DFT results

Compound & Symmetry & Case & Theory & Remark & Result \\
\hline
alpha-Al2O3 & - & Si–Zr complex (Si_Al–Zr_Al), charge 0, atom: Zr with 6 O at 2.04 to 2.18 Å and 1 Si at 2.52 Å, part of the defect & PBEsol ΔSCF on r2SCAN geometries & such values missed their lab check, which had only other elements & Zr 3d core-level shift with respect to Zr_Al in the +1 charge state -2.40 eV \\
monoclinic ZrO2 & - & C–Cl complex (C_O–Cl_O), charge +3, on the O site with 3 Zr at 2.05 to 2.16 Å, atom: Zr with 5 O at 2.04 to 2.21 Å, 1 Cl at 2.45 Å and 1 C at 2.52 Å, 2.2 Å from the defect & r2SCAN ΔSCF & such values missed their lab check, which had only other elements & Zr 3d BE shift vs. pristine crystal 0.16 eV; initial-state component of the zirconium 3d XPS chemical shift, referenced to the defect-free host 0.55 eV; final-state contribution to the Zr 3d core-level shift relative to the perfect crystal -0.39 eV \\
hexagonal La2O3 & P-3m1 & Y on La's site next to Zr on La's site, charge +1, on the O site with 4 La at 2.37 to 2.45 Å, atom: Zr with 6 O at 2.11 to 2.21 Å, part of the defect & HSE06 ΔSCF on r2SCAN geometries & such values missed their lab check, which had only other elements & Zr 3d core-level shift with respect to Zr_La in the +1 charge state -0.05 eV \\
zircon-type ZrSiO4 & - & P–vacancy complex (P_Si–v_Zr), charge -1, atom: Zr with 7 O at 2.08 to 2.22 Å, 3.5 Å from the defect & r2SCAN ΔSCF & such values missed their lab check, which had only other elements & Zr 3d BE shift vs. pristine crystal -0.05 eV; initial-state component of the zirconium 3d XPS chemical shift, referenced to the defect-free host -0.08 eV; final-state contribution to the Zr 3d core-level shift relative to the perfect crystal 0.03 eV \\
ZrO2 on Al2O3 (both amorphous) & - & Zr atom (bonded to 6 O at 2.07 to 2.29 Å; 2.1 Å from the defect's centre; 4.8 Å into the amorphous ZrO2 from the other interface) at an O vacancy (charge 0; 5.5 Å into the amorphous ZrO2 from the interface) in a stack & HSE06 ΔSCF & atoms' shifts narrowly missed their lab check; one small model of the interface & Zr 3d core-level shift with respect to the mean binding energy in the interior of a-ZrO2 without the defect -1.44 eV \\
TiN(001)/m-ZrO2(010)/TiN(001) (+5.5 O/nm²) & - & Zr atom (bonded to 6 O at 2.03 to 2.31 Å and 1 F at 2.14 Å; bonded to the added F; 3.3 Å into the monoclinic ZrO2(010) from the electrode's outer plane) at F on O's site (2.0 Å into the monoclinic ZrO2(010) from the electrode's outer plane) in a stack & PBEsol ΔSCF on r2SCAN geometries & atoms' shifts narrowly missed their lab check; one small model of the interface; without the defect, a final state screened by an electron from the metal, up to 1 eV under the poorly screened one; a final state screened by an electron from the metal, up to 1 eV under the poorly screened one & change in the same atom's Zr 3d binding energy on introducing the defect 0.16 eV; initial-state Zr 3d binding energy shift relative to the same atom in the defect-free structure 0.19 eV; contribution of final-state screening to the zirconium 3d XPS shift compared with the same atom without the defect -0.03 eV \\
orthorhombic Hf0.5Zr0.5O2 between TiN(111) electrodes & - & Zr atom (bonded to 3 N at 2.21 to 2.26 Å and 1 O at 2.35 Å; 0.2 Å from the defect's centre; in the electrode's outer plane that the polarization points towards) at a Ti vacancy (in the electrode's outer plane that the polarization points towards) in a stack & LAK ΔSCF on r2SCAN geometries & atoms' shifts narrowly missed their lab check; one small model of the interface; atoms move off their sites; the stack's own moments are left out; without the defect, a final state screened by an electron from the metal, up to 1 eV under the poorly screened one & change in the same atom's Zr 3d binding energy on introducing the defect -1.52 eV \\
(100)-oriented orthorhombic Hf0.5Zr0.5O2 on amorphous SiO2 & - & Zr atom (bonded to 6 O at 2.08 to 2.45 Å and 1 F at 2.16 Å; bonded to the added F; 1.8 Å into the orthorhombic Hf0.5Zr0.5O2 from the interface) at an O vacancy with added F (charge -1; 0.7 Å into the orthorhombic Hf0.5Zr0.5O2 from the interface) in a stack & r2SCAN ΔSCF on HSE06 geometries & atoms' shifts narrowly missed their lab check; one small model of the interface; the alloy is an ordered stand-in & ΔBE Zr 3d vs. the mean reference line in pristine orthorhombic Hf0.5Zr0.5O2 -2.15 eV \\
wurtzite AlN & P63mc & Ti–Zr complex (Ti_Al–Zr_Al), charge -2, atom: Zr with 5 N at 2.09 to 2.62 Å and 1 Ti at 2.60 Å, part of the defect & r2SCAN ΔSCF & such values missed their lab check, which had only other elements & Zr 3d core-level shift with respect to Zr_Al in the +1 charge state -4.80 eV; initial-state contribution to the Zr 3d core-level shift relative to substitutional Zr on the Al site in charge state +1 -3.99 eV; final-state screening term in ΔE_B(Zr 3d) relative to Zr_Al(q = +1) -0.81 eV \\
cubic Sc2O3 & Ia-3 & Mg–Zr complex (Mg_Sc–Zr_Sc), charge 0, on the Sc site with 6 O at 2.12 Å and the Sc site with 6 O at 2.08 to 2.16 Å, atom: Zr with 6 O at 2.05 to 2.15 Å, part of the defect & r2SCAN ΔSCF & such values missed their lab check, which had only other elements & Zr 3d core-level shift with respect to Zr_Sc in the +1 charge state -0.32 eV; initial-state contribution to the Zr 3d core-level shift relative to substitutional Zr on the Sc site in charge state +1 -0.32 eV; final-state screening term in ΔE_B(Zr 3d) relative to Zr_Sc(q = +1) 0.00 eV \\